Simulation summary

Formula  Symmetry  Case  Method  DFT (r2SCAN+rVV10) work of adhesion to the copper (111) surface [J m-2]  Wetting ratio Wad/2γ with Cu(111) (r²SCAN+rVV10)
ZnNb2Hf4B10  R-3m, rhombohedral  partner: Cu(111)  r2SCAN+rVV10  4.31  1.16